Simulation summary

We ran rev-vdW-DF2 on the reaction CHCHCHCHC(C)O* → CCHCHCHC(C)O* + H* on Ir(211) and found that its carbon-hydrogen distance in the activated complex (bond being broken) is 1.49 angstrom, its absolute value of the transition-state imaginary frequency, frozen slab is 836 cm-1, its transition-state net Bader charge of the adsorbate is -0.86 e and its zero-point energy contribution to the forward activation barrier is -0.12 eV.